Computed values

Q: What does r2SCAN+rVV10 give for Ca4LaTe5 (I4/m)?
A: The magnetic moment per atom is 0.00 μ_B/atom.

Task: estimate the r2SCAN+rVV10 result for Cd4Te3S (Pmm2).
Answer: magnetic moment per atom 0.00 μ_B/atom

Q: What does HSE06 hybrid DFT give for GaAlP2 (P-4m2)?
A: The magnetic moment per atom is 0.00 μ_B/atom.

Task: estimate the r2SCAN meta-GGA result for Na5SbO5 (C2).
Answer: magnetic moment per atom 0.00 μ_B/atom

Q: What does r2SCAN meta-GGA give for Ca3Al2O6 (R-3c)?
A: The magnetic moment per atom is 0.00 μ_B/atom.

Q: What does r2SCAN meta-GGA give for CaHfF6 (Fm-3m)?
A: The magnetic moment per atom is 0.00 μ_B/atom.

Task: estimate the r2SCAN meta-GGA result for Hf2WSi2 (P4/mbm).
Answer: magnetic moment per atom 0.00 μ_B/atom

Task: estimate the r2SCAN meta-GGA result for Sr2CuCoN2 (Pmmm).
Answer: magnetic moment per atom 0.00 μ_B/atom